## the gas-phase dissociative ionization e⁻ + SnH(OH)3 → Sn(OH)3⁺ + H + 2 e⁻
PBE0-D3(BJ)//ωB97X-D3(BJ) results
remark: not checked against measurements
0 K thermochemical threshold energy: 10.96 eV

## hydroxylated β-Ga2O3(010) surface (5.8 terminal OH nm⁻², 5.8 bridging OH nm⁻²), reaction O-H* + Zr(NMe2)4 → O-Zr(NMe2)3* + HNMe2 (first ligand exchange), 1.37 nm² cell
RPBE//r2SCAN+rVV10 results
remark: not checked against measurements
energy of the separated products relative to the separated reactants, at the best site found: 0.07 eV